[r2SCAN+rVV10] K3As11 (space group R3): ρ = 3.56 g/cm3, signed distance to the hull of all other phases (positive above) = 81 meV atom⁻¹, cohesive energy (E_coh) = 2.85 eV atom⁻¹